Computed values

vdW-DF run on CoTaSi (space group Pnma), neutral antisite cobalt on the tantalum sublattice, supercell size: 24 atoms, reference: pure elements (remark: doubtful: it includes the strain energy of another functional's geometry) finished: defect formation enthalpy ΔH_f = 1.5 eV
MACE-MPA-0 (machine-learned potential) run on Sc6YN7 (space group Immm), oxygen substitutional on nitrogen (site 4 of 4), 1 of 14 replaced finished: substitution energy = -3.4 eV